Simulation summary

formula	system	theory	remark	result
In-Ga-O in the amorphous phase (In:Ga at. ratio 1:2)	Ga atom (bonded to 4 O at 1.83 to 1.91 Å), pristine structure from quench run 2	r2SCAN with semicore states	such values missed their lab check; a learned potential made the glass	C_Q(⁷¹Ga) -16.8 MHz
vacancy-compensated N-doped Hf0.5Zr0.5O2 (monoclinic, P21/c) with 3.12% N on anion sites and 1.56% vacancies on O sites	σ = 0, single SQS configuration, Hf16Zr16O61N2	HSE06	-	εr^S (static, mean) 18.1; lowest principal static κ at fixed strain 15.7; intermediate principal static dielectric constant at constant strain 18.8; largest principal static εr at constant strain 19.9